First-principles data

We ran rev-vdW-DF2 on the band of the symmetric Zr-O stretch of OH bonded to Hf and two Zr (one mode per cell) at the reacting site after the step O-H* + HfCl4 → O-HfCl3* + HCl on hydroxylated monoclinic ZrO2(001), with 7.5 bridging OH per nm² (1.1 nm² cell) (remark: not checked against measurements; the product may have lower forms; less sure, as it couples to atoms that were held) and found that its IR intensity per cell with the field normal to the surface is 11 km/mol.